formula, space group, case, functional, density of states within about 0.2 eV of the Fermi level [states/eV per atom]
monoclinic Cu₅Al(001), P2/m, slab thickness = 19.0 Å, PBEsol, 0.294
TiSi, Cmmm, "(010) surface, 6.3 Å film", PW91, 0.752
orthorhombic Y₂Ni₂Ge(100), Immm, slab thickness = 6.1 Å, r2SCAN, 0.750
tetragonal ZrCuSiP, P4/nmm, -, LDA, 0.166